Calculated properties

At the PBEsol level, tetragonal FeAuPdMn (space group I$\bar{4}$m2) shows a magnetization M of 0.21 μ_B/atom.